First-principles data

chlorinated monoclinic HfO2(-111) surface with 2.3 terminal and 6.9 bridging Cl atoms per nm², reaction Cl* + Hf(OtBu)4 → OtBu* + HfCl(OtBu)3 (Hf(OtBu)4 = tetrakis(tert-butoxo)hafnium), 1.31 nm² periodic slab model; rev-vdW-DF2//r2SCAN+rVV10 (remark: r2SCAN+rVV10 missed its lab check on barriers; a higher saddle may lie on the way; crowded by its periodic images; includes the strain of a crowded layer); activation barrier from the adsorbed state 2.20 eV; saddle-point energy relative to the isolated reactants 1.33 eV